When CF3COOH adsorbed on methylated a-SiO$_{2}$ representing SiOCH, with surface densities of 2.8 nm⁻² for Si-CH$_{3}$ and 1.4 nm⁻² for OH (1.45 nm² cell, gas at 10 Pa) is calculated with transition-state theory on optB88-vdW//r2SCAN+rVV10 (remark: not checked against measurements; one patch of a glass that a learned potential made; the slab may have a lower form), the log10 of the equilibrium fractional coverage by the intact molecule, ignoring reactions (250 °C) is -5.6.

We ran transition-state theory on optB88-vdW//r2SCAN+rVV10 on tricarbonyl(trimethylenemethane)ruthenium adsorbed on a full inhibitor layer of methanethiol (bound by MeSH → CH3S* + ½ H2; 6.3 per nm²) on bare Ru(0001) (1.57 nm² cell, gas at 10 Pa) (remark: not checked against measurements; with estimated vibrations) and found that its log10 of the equilibrium fractional coverage by the intact molecule, ignoring reactions (250 °C) is -10.6.

When tricarbonyl(trimethylenemethane)ruthenium adsorbed on a full inhibitor layer of benzenethiol (bound by PhSH → C6H5S* + ½ H2; 5.4 per nm²), less one molecule per cell, on bare Cu(111) (1.48 nm² cell, gas at 10 Pa) is calculated with transition-state theory on rev-vdW-DF2//r2SCAN+rVV10 (remark: not checked against measurements; with estimated vibrations), the log10 of the equilibrium fractional coverage by the intact molecule, ignoring reactions (250 °C) is -11.0.

We ran transition-state theory on optB88-vdW//r2SCAN+rVV10 on MoOF4 adsorbed on a full inhibitor layer of butanethiol (bound by BuSH → C4H9S* + ½ H2; 5.9 per nm²), less one molecule per cell, on bare Mo(110) (1.54 nm² cell, gas at 10 Pa) (remark: not checked against measurements; it binds more strongly between the inhibitors; the adsorbed precursor is ionized, so this holds only at about one per cell; with estimated vibrations) and found that its log10 of the equilibrium fractional coverage by the intact molecule, ignoring reactions (400 °C) is -2.2.